Computed values

Task: estimate the DFT-PBEsol result for cubic CsK2As (Fm-3m) (remark: without LO-TO splitting).
Answer: top zone-centre optical mode 117 cm^-1

Task: estimate the DFT-r2SCAN result for Al3B2As4Sb (R3m) (remark: without LO-TO splitting).
Answer: top zone-centre optical mode 648 cm^-1

Q: What does rev-vdW-DF2 give for orthorhombic ordered In0.75Al0.25As0.25P0.75 (Pmm2) (remark: without LO-TO splitting)?
A: The top zone-centre optical mode is 393 cm^-1.

Task: estimate the PET-OMAD-S (machine-learned potential) result for Sc2InAlN4 (P2/m) (remark: without LO-TO splitting).
Answer: top zone-centre optical mode 671 cm^-1